Calculated properties

Within rev-vdW-DF2, the band of the rock of CH3 bonded to Si (the highest in wavenumber of 3 such; 3 modes per cell) at the reacting site after the step SiMe3(NMe2) → SiMe3* + NMe2* on clean p(2×2)-reconstructed Si(100) surface with asymmetric dimers (slab model with a cell area of 1.2 nm²) (remark: the product may have lower forms) is found to have a harmonic wavenumber (intensity-weighted mean) of 826 cm-1.

The band of the Si-O stretch of OH bonded to Mo and Si (mixed with the motion of the slab's own bonds; one mode per cell) at the reacting site before the step O-H* + O-MoCl4* → (O)2MoCl3* + HCl (earlier: MoCl5 binds at O-H and loses Cl as HCl) on amorphous SiO2 with 4.1 OH/nm² (slab model with a cell area of 1.5 nm²) was studied in DFT-PBEsol (remark: such values missed their lab check in r2SCAN+rVV10; one small patch, and a learned potential made the glass; less sure, as it couples to atoms that were held), where its harmonic wavenumber equals 811 cm-1.